Calculated properties

gaseous CH2CN, name: cyanomethyl radical; PBE0-D3(BJ)//ωB97X-D3(BJ) (remark: not checked against measurements); vertical ionization energy: 10.40 eV; vertical electron affinity: 1.42 eV; anion vertical detachment energy: 1.54 eV
gaseous PhEt, name: ethylbenzene; PBE0-D3(BJ)//ωB97X-D3(BJ); vertical ionization energy: 8.73 eV; adiabatic ionization energy: 8.50 eV
gaseous PCl2, name: phosphorus dichloride; PBE0-D3(BJ)//ωB97X-D3(BJ) (remark: not checked against measurements); vertical ionization energy: 8.86 eV; adiabatic ionization energy: 8.70 eV; vertical electron affinity: 1.25 eV; adiabatic electron affinity: 1.48 eV; anion vertical detachment energy: 1.67 eV
gaseous VO(OMe)3, name: trimethoxooxovanadium; r2SCAN-D4//ωB97X-D3(BJ) (remark: not checked against measurements); vertical ionization energy: 9.22 eV; adiabatic ionization energy: 9.21 eV; vertical electron affinity: 0.00 eV; adiabatic electron affinity: 1.00 eV; anion vertical detachment energy: 1.90 eV
gaseous CdI2, name: cadmium diiodide; r2SCAN-D4//ωB97X-D3(BJ) (remark: this method's mean absolute error is over its lab check's limit); vertical ionization energy: 9.03 eV
gaseous GeMe3(Me-amd), name: (N,N'-dimethylacetamidinato)trimethylgermane; ωB97M-V//ωB97X-D3(BJ) (remark: not checked against measurements); vertical ionization energy: 7.54 eV; adiabatic ionization energy: 7.19 eV
gaseous OF, name: oxygen monofluoride; r2SCAN-D4//ωB97X-D3(BJ) (remark: not checked against measurements); vertical ionization energy: 12.75 eV; vertical electron affinity: 1.53 eV; anion vertical detachment energy: 2.29 eV
gaseous MgH(OEt), name: ethoxohydridomagnesium; CCSD(T)//ωB97X-D3(BJ) (remark: not checked against measurements); vertical ionization energy: 9.63 eV; adiabatic ionization energy: 9.14 eV; adiabatic electron affinity: 0.21 eV; anion vertical detachment energy: 0.80 eV
gaseous GeI3, name: triiodogermyl radical; B2GP-PLYP-D3(BJ)//ωB97X-D3(BJ) (remark: not checked against measurements); vertical ionization energy: 8.14 eV; adiabatic ionization energy: 7.52 eV; adiabatic electron affinity: 3.69 eV
gaseous SiCl2(PH3), name: dichloro(phosphine)silicon; r2SCAN-D4//ωB97X-D3(BJ) (remark: not checked against measurements); vertical ionization energy: 8.33 eV; adiabatic ionization energy: 7.59 eV; adiabatic electron affinity (the anion is in loosely held pieces): 1.13 eV; anion vertical detachment energy (the anion is in loosely held pieces): 1.72 eV
gaseous YO(OH), name: hydroxooxoyttrium; PBE0-D3(BJ)//ωB97X-D3(BJ) (remark: not checked against measurements); vertical ionization energy: 8.57 eV; adiabatic ionization energy: 7.97 eV; vertical electron affinity: 0.98 eV; adiabatic electron affinity: 1.05 eV; anion vertical detachment energy: 1.11 eV
gaseous RhI4, name: rhodium tetraiodide; B2GP-PLYP-D3(BJ)//ωB97X-D3(BJ) (remark: not checked against measurements); vertical ionization energy: 8.04 eV
gaseous MeOCH2CH2OMe, name: 1,2-dimethoxyethane; B2GP-PLYP-D3(BJ)//ωB97X-D3(BJ); vertical ionization energy: 9.65 eV; adiabatic ionization energy: 8.84 eV
gaseous BClBr, name: bromochloroboron; r2SCAN-D4//ωB97X-D3(BJ) (remark: not checked against measurements); vertical ionization energy: 8.71 eV; vertical electron affinity: 0.52 eV; adiabatic electron affinity: 1.25 eV; anion vertical detachment energy: 2.08 eV
gaseous Ru(CO)3, name: tricarbonylruthenium; ωB97M-V//ωB97X-D3(BJ) (remark: not checked against measurements); vertical ionization energy: 7.92 eV; vertical electron affinity: 1.33 eV; adiabatic electron affinity: 1.58 eV; anion vertical detachment energy: 1.97 eV
gaseous GaCl2(OMe), name: dichloro(methoxo)gallium; r2SCAN-D4//ωB97X-D3(BJ) (remark: not checked against measurements); vertical ionization energy: 10.37 eV; adiabatic ionization energy: 9.82 eV; vertical electron affinity: 0.23 eV; adiabatic electron affinity: 1.62 eV; anion vertical detachment energy: 3.12 eV
gaseous PMe2(iPr), name: isopropyldimethylphosphine; r2SCAN-D4//ωB97X-D3(BJ) (remark: this method's mean absolute error is over its lab check's limit); vertical ionization energy: 8.11 eV
gaseous Sn(OH)3, name: trihydroxotin; B2GP-PLYP-D3(BJ)//ωB97X-D3(BJ) (remark: not checked against measurements); vertical ionization energy: 9.01 eV; adiabatic ionization energy: 8.05 eV; vertical electron affinity: 2.24 eV; adiabatic electron affinity: 3.02 eV; anion vertical detachment energy: 3.62 eV
gaseous GaMe2(NH2), name: amidodimethylgallium; B2GP-PLYP-D3(BJ)//ωB97X-D3(BJ); vertical ionization energy: 9.27 eV
gaseous SnF4(SMe2), name: (dimethyl sulfide)tetrafluorotin; PBE0-D3(BJ)//ωB97X-D3(BJ) (remark: not checked against measurements); vertical ionization energy: 10.71 eV; adiabatic ionization energy (the cation is in loosely held pieces): 9.19 eV; vertical electron affinity: 0.52 eV; adiabatic electron affinity: 1.77 eV; anion vertical detachment energy: 3.10 eV
gaseous SbO2Cl, name: chlorodioxoantimony; ωB97M-V//ωB97X-D3(BJ) (remark: not checked against measurements); vertical ionization energy: 11.41 eV; adiabatic ionization energy: 10.89 eV; vertical electron affinity: 2.04 eV; adiabatic electron affinity: 3.50 eV
gaseous Ta(OH)2, name: dihydroxotantalum; CCSD(T)//ωB97X-D3(BJ) (remark: not checked against measurements; a ground state's spin is unsure); vertical ionization energy: 7.20 eV; adiabatic ionization energy: 7.08 eV; vertical electron affinity: 0.34 eV; adiabatic electron affinity: 0.48 eV
gaseous Te2, name: ditellurium; r2SCAN-D4//ωB97X-D3(BJ) (remark: not checked against measurements); vertical ionization energy: 8.18 eV; adiabatic ionization energy: 8.23 eV; vertical electron affinity: 1.87 eV; anion vertical detachment energy: 2.03 eV
gaseous TaCl4(NSi2H6), name: tetrachloro(disilylamido)tantalum; ωB97M-V//ωB97X-D3(BJ) (remark: not checked against measurements); vertical ionization energy: 10.51 eV; adiabatic ionization energy: 9.36 eV; vertical electron affinity: 2.13 eV; adiabatic electron affinity: 2.46 eV; anion vertical detachment energy: 2.82 eV
gaseous NH2, name: amino radical; PBE0-D3(BJ)//ωB97X-D3(BJ) (remark: not checked against measurements); vertical ionization energy: 12.02 eV; vertical electron affinity: 0.53 eV; adiabatic electron affinity: 0.54 eV; anion vertical detachment energy: 0.53 eV
gaseous AlCl(OSiMe3), name: chloro(trimethylsiloxo)aluminium; ωB97M-V//ωB97X-D3(BJ) (remark: not checked against measurements); vertical ionization energy: 8.30 eV; adiabatic ionization energy (the cation is rearranged): 6.62 eV; vertical electron affinity: 1.58 eV; adiabatic electron affinity: 2.17 eV; anion vertical detachment energy: 2.71 eV
gaseous TiCl4, name: titanium tetrachloride; B2GP-PLYP-D3(BJ)//ωB97X-D3(BJ); vertical ionization energy: 11.67 eV
gaseous BClI2, name: chlorodiiodoborane; CCSD(T)//ωB97X-D3(BJ); vertical ionization energy: 9.53 eV
gaseous InCl2Br, name: bromodichloroindium; r2SCAN-D4//ωB97X-D3(BJ) (remark: not checked against measurements); vertical ionization energy: 10.67 eV; adiabatic ionization energy: 10.42 eV; vertical electron affinity: 1.22 eV; adiabatic electron affinity: 2.54 eV; anion vertical detachment energy: 3.43 eV
gaseous Ta(NEt)Cl3, name: trichloro(ethylimido)tantalum; PBE0-D3(BJ)//ωB97X-D3(BJ) (remark: not checked against measurements); vertical ionization energy: 9.57 eV; adiabatic ionization energy: 9.03 eV; vertical electron affinity: 0.74 eV; adiabatic electron affinity: 1.09 eV; anion vertical detachment energy: 1.71 eV
gaseous WCl5(AsH3), name: (arsine)pentachlorotungsten; B2GP-PLYP-D3(BJ)//ωB97X-D3(BJ) (remark: not checked against measurements); vertical ionization energy: 8.03 eV; adiabatic ionization energy: 7.87 eV; vertical electron affinity: 2.93 eV; adiabatic electron affinity: 3.20 eV
gaseous NiI(NH2), name: amidoiodonickel; B2GP-PLYP-D3(BJ)//ωB97X-D3(BJ) (remark: not checked against measurements); vertical ionization energy: 9.11 eV; adiabatic electron affinity: 2.77 eV